Al4NiCo2 (No. 8)
functional: r²SCAN
DOS near EF (about ±0.2 eV): 0.367 states/eV per atom
electron spin polarization in an energy window around EF: -23.86 %
highest spin moment of any atom: 0.909 Bohr magnetons

GeSb2Te4, 2D slab, +2% uniaxial strain along the shortest lattice vector
functional: GGA-PBE
mean distance to the closest neighbouring atom: 2.979 Å
out-of-plane distance between the outermost atoms: 11.06 Å
minimum distance from Ge to its nearest neighbors: 2.824 Å
longest Ge–X distance (X = first-shell neighbor): 2.853 Å
transverse in-plane strain ε_trans: -0.502 %

RuCuBaYO5 (No. 99), +1.6% (001) biaxial strain, out-of-plane dimension fixed
functional: GGA-PBEsol
calculated E_gap: 0.00 eV

Co20Mn3P6 (No. 225)
functional: GGA-PBE
magnetization M: 1.04 μB per atom